Formula & Space group & System & Method & Lattice strain perpendicular to the (112̄0) planes [%] \\
\hline
hexagonal ruthenium boride Ru₂B₃ & P6₃/mmc, no. 194 & +2% biaxial strain parallel to (112̄0) & r²SCAN & -1.301 \\
hexagonal ordered Mo₀.₅W₀.₅N₂ & P6̄m2, no. 187 & +1% biaxial strain parallel to (112̄0) & HSE & -0.632 \\
trigonal Al₂TeO₆ & P3̄1m, no. 162 & -1.5% biaxial strain parallel to (112̄0) & HSE & 0.981 \\
hexagonal molybdenum aluminum nitride Mo₂AlN & P6₃/mmc, no. 194 & -1% biaxial strain parallel to (112̄0) & r²SCAN & 1.471 \\